Simulation summary

LAK on r2SCAN geometries predicts that an O atom (bonded to 2 In and 2 Ga; 3.53 Å from the defect) at two interstitial H from a split H2 (charge 0; as one H on metal and a hydroxyl; the metals nearest to either H are In at 1.8 Å, Ga at 2.3 Å, In at 2.7 Å, In at 2.7 Å and In at 2.8 Å) in amorphous oxide of In and Ga in the atomic ratio 1:1 (remark: such values missed their lab check; a learned potential made the glass) has a quadrupole coupling C_Q of ¹⁷O of 2.77 MHz.
LAK on r2SCAN geometries predicts that an O atom (bonded to 1 In and 2 Ga; 2.84 Å from the defect) at an O vacancy holding two H (charge 0; as two H on metals; the missing O was bonded to 1 In and 2 Ga; nearest metals Ga at 2.0 Å, In at 2.0 Å, Ga at 2.4 Å, Ga at 3.0 Å and Ga at 3.2 Å) in amorphous oxide of In and Ga in the atomic ratio 1:5 (remark: such values missed their lab check; a learned potential made the glass; the sign means little, as η is near 1) has a quadrupole coupling C_Q of ¹⁷O of 3.79 MHz.
r2SCAN gives an O atom (bonded to 2 In and 2 Ga; 3.39 Å from the defect) at an O vacancy (charge 0; the missing O was bonded to 3 In and 1 Ga; nearest metals Ga at 1.6 Å, In at 1.8 Å, In at 2.6 Å, In at 2.7 Å and Ga at 3.2 Å) in amorphous oxide with a metal composition of In:Ga:Zn = 1:4:1 (remark: such values missed their lab check; a learned potential made the glass) a quadrupole coupling C_Q of ¹⁷O of -2.39 MHz and a field-gradient asymmetry η of 0.72.
r2SCAN gives an O atom (bonded to 2 In and 1 Ga; 2.75 Å from the defect) at interstitial H (charge -1; as a hydroxyl; nearest metals In at 2.6 Å, In at 2.6 Å, Ga at 2.8 Å, Ga at 2.9 Å and In at 2.9 Å) in amorphous oxide of In and Ga in the atomic ratio 2:1 (remark: such values missed their lab check; a learned potential made the glass; it may ionize in a larger cell; metals trap two of the electrons, and in HSE06 such forms are almost never as stable as charge +1; includes a lasting rearrangement of the glass) a quadrupole coupling C_Q of ¹⁷O of 4.96 MHz and a field-gradient asymmetry η of 0.87.
HSE06 on r2SCAN geometries predicts that an O atom (bonded to 2 Ga and 1 Zn; 2.66 Å from the defect) at interstitial H (charge -1; as H on metal; nearest metals Zn at 1.6 Å, Ga at 1.8 Å, Ga at 2.9 Å, Zn at 3.1 Å and Zn at 3.2 Å) in amorphous Ga-Zn oxide (Ga:Zn = 2:1) (remark: such values missed their lab check; a learned potential made the glass; usually not the lowest form at this charge) has a quadrupole coupling C_Q of ¹⁷O of 5.32 MHz.
r2SCAN predicts that an O atom (bonded to 3 Ga; 2.77 Å from the defect) at interstitial H (charge -1; as H on metal; nearest metals Ga at 1.6 Å, Zn at 1.9 Å, Ga at 3.0 Å, Ga at 3.2 Å and Ga at 3.2 Å) in amorphous oxide of Ga and Zn in the atomic ratio 5:1 (remark: such values missed their lab check; a learned potential made the glass; usually not the lowest form at this charge) has a quadrupole coupling C_Q of ¹⁷O of 4.45 MHz and a field-gradient asymmetry η of 0.41.
LAK on r2SCAN geometries predicts that an O atom (bonded to 1 In and 3 Zn; 3.35 Å from the defect) at an O vacancy (charge +2; the missing O was bonded to 4 Zn; nearest metals Zn at 2.2 Å, Zn at 2.4 Å, Zn at 2.5 Å, Zn at 2.8 Å and Zn at 3.5 Å) in amorphous oxide of In and Zn in the atomic ratio 1:3 (remark: such values missed their lab check; a learned potential made the glass) has a quadrupole coupling C_Q of ¹⁷O of 1.84 MHz.
LAK on r2SCAN geometries gives an O atom (bonded to 3 In; 3.14 Å from the defect) at interstitial H (charge +1; as a hydroxyl; nearest metals In at 2.6 Å, In at 2.7 Å, In at 2.8 Å, In at 2.9 Å and In at 2.9 Å) in non-crystalline In₂O₃ (remark: such values missed their lab check; a learned potential made the glass) a quadrupole coupling C_Q of ¹⁷O of 3.52 MHz.
LAK on r2SCAN geometries gives an O atom (bonded to 1 In and 3 Zn at 1.96 to 2.19 Å) in amorphous oxide with a metal composition of In:Ga:Zn = 2:1:3 (pristine, quenched model 5) (remark: such values missed their lab check; a learned potential made the glass) a quadrupole coupling C_Q of ¹⁷O of -2.30 MHz.
r2SCAN predicts that an O atom (bonded to 1 Ga and 3 Zn; 3.66 Å from the defect) at interstitial H (charge -1; as a hydroxyl; nearest metals Zn at 2.5 Å, Zn at 2.6 Å, Zn at 2.7 Å, Zn at 2.8 Å and Zn at 2.9 Å) in amorphous oxide of Ga and Zn in the atomic ratio 1:5 (remark: such values missed their lab check; a learned potential made the glass; metals trap two of the electrons, and in HSE06 such forms are almost never as stable as charge +1; includes a lasting rearrangement of the glass; the sign means little, as η is near 1) has a quadrupole coupling C_Q of ¹⁷O of 3.27 MHz and a field-gradient asymmetry η of 0.95.
r2SCAN with semicore states predicts that an O atom (bonded to 2 In and 2 Ga at 1.93 to 2.27 Å) in amorphous In-Ga oxide (In:Ga = 3:1) (defect-free, quenched sample 8) (remark: such values missed their lab check; a learned potential made the glass) has a quadrupole coupling C_Q of ¹⁷O of 1.03 MHz.
LAK on r2SCAN geometries predicts that an O atom (bonded to 1 In, 1 Ga and 1 Zn; 3.33 Å from the defect) at interstitial H (charge -1; as H on metal; nearest metals In at 1.8 Å, Zn at 2.5 Å, Ga at 2.9 Å, In at 3.1 Å and Ga at 3.1 Å) in a-InGaZnO₄ obtained at a quenching rate of 3 K ps⁻¹ (remark: such values missed their lab check; a learned potential made the glass; usually not the lowest form at this charge; includes a lasting rearrangement of the glass) has a quadrupole coupling C_Q of ¹⁷O of 4.78 MHz.
r2SCAN with semicore states predicts that an O atom (bonded to 1 In and 3 Zn at 1.95 to 2.18 Å) in amorphous oxide of In and Zn in the atomic ratio 2:1 (pristine, quenched model 4) (remark: such values missed their lab check; a learned potential made the glass) has a quadrupole coupling C_Q of ¹⁷O of 2.95 MHz.
LAK on r2SCAN geometries predicts that an O atom (bonded to 2 Ga and 1 Zn; 3.76 Å from the defect) at an O vacancy holding one H (charge +1; as H on metal; the missing O was bonded to 2 Ga and 1 Zn; nearest metals Ga at 1.7 Å, Zn at 2.2 Å, Ga at 2.2 Å, Zn at 2.8 Å and Ga at 3.2 Å) in amorphous oxide with a metal composition of In:Ga:Zn = 2:3:1 (remark: such values missed their lab check; a learned potential made the glass; includes a lasting rearrangement of the glass) has a quadrupole coupling C_Q of ¹⁷O of 3.78 MHz.
LAK on r2SCAN geometries gives an O atom (bonded to 1 In, 1 Ga and 1 Zn; 2.78 Å from the defect) at an O vacancy with one H 3.4 Å away (charge -1; as H on metal; the missing O was bonded to 1 Ga and 3 Zn; the metals nearest to the vacant site are Zn at 1.5 Å, Ga at 1.6 Å, Zn at 2.8 Å, Zn at 3.3 Å and Zn at 3.4 Å) in amorphous oxide with a metal composition of In:Ga:Zn = 1:1:2 (remark: such values missed their lab check; a learned potential made the glass; metals trap two of the electrons, and in HSE06 such forms are almost never as stable as charge +1) a quadrupole coupling C_Q of ¹⁷O of 4.13 MHz.
HSE06 on r2SCAN geometries predicts that an O atom (neighbours Zn at 1.89 Å (which has 4 O), Zn at 1.95 Å (4 O), Zn at 1.97 Å (4 O), Zn at 2.07 Å (4 O); 3.86 Å from the defect) at an O vacancy (charge 0; the missing O was bonded to 2 In and 2 Zn; nearest metals In at 1.5 Å, Zn at 2.0 Å, In at 2.5 Å, Zn at 2.5 Å and Zn at 3.3 Å) in amorphous oxide of In and Zn in the atomic ratio 1:5 (remark: such values missed their lab check; a learned potential made the glass; includes a lasting rearrangement of the glass) has a quadrupole coupling C_Q of ¹⁷O of 1.42 MHz and a field-gradient asymmetry η of 0.73.
LAK on r2SCAN geometries gives an O atom (bonded to 2 In and 1 Ga at 1.86 to 2.09 Å) in amorphous oxide with a metal composition of In:Ga:Zn = 3:2:1 (pristine, quenched model 6) (remark: such values missed their lab check; a learned potential made the glass) a quadrupole coupling C_Q of ¹⁷O of 4.36 MHz.
LAK on r2SCAN geometries predicts that an O atom (bonded to 1 In and 2 Ga at 1.79 to 2.10 Å) in amorphous In-Ga oxide (In:Ga = 1:2) (defect-free, quenched sample 6) (remark: such values missed their lab check; a learned potential made the glass; the sign means little, as η is near 1) has a quadrupole coupling C_Q of ¹⁷O of -4.36 MHz.